{"compound": "orthorhombic magnesium zinc oxide MgZnO2", "space_group": "Pmc21", "system": "Mo on the Zn site (Mo_Zn), atomically ordered alloy", "method": "hybrid DFT (HSE06)", "remark": "less sure for a partly filled d or f shell; a charge may not be stable; the host's gap may be too narrow", "(4+/3+) thermodynamic transition level above the valence band edge [eV]": 0.24, "(4+/3+) thermodynamic transition level below the conduction band edge [eV]": 3.62}
{"compound": "unpassivated Ta(110) surface", "system": "reaction SiH2Cl2 → SiH2Cl* + Cl* (dissociative adsorption), lateral cell area of 1.23 nm²", "method": "r²SCAN+rVV10", "remark": "not checked against measurements", "product energy referenced to the separated reactants, at the energetically preferred site found [eV]": -4.17}
{"compound": "β-Si3N4(0001) surface with 6.0 F atoms and 6.0 NH groups per nm²", "system": "etch step (*N)SiF3 + H(g) → *N• + SiHF3(g) (H• breaking the last Si-N back bond, from the Si side; once the site has reacted with 2 HF), 1.50 nm² slab model", "method": "r²SCAN+rVV10", "remark": "one edge is a state of the slab's back", "highest occupied level of the slab relative to the vacuum level before reaction [eV]": -6.38, "pre-reaction lowest unoccupied energy level of the slab with respect to vacuum [eV]": -1.76, "slab HOMO energy vs. vacuum after reaction, with any gas-phase product removed [eV]": -6.18}
{"compound": "intermediate of the gas-phase ligand exchange AlF3 + Al(N(CH3)2)3 → Al(N(CH3)2)F2 + Al(N(CH3)2)2F", "system": "total spin 0, having both the existing and the new bonds", "method": "r²SCAN-D4//ωB97X-D3(BJ)", "remark": "not checked against measurements", "relative enthalpy at 298 K (vs. separated reactants) [kJ mol⁻¹]": -241.2}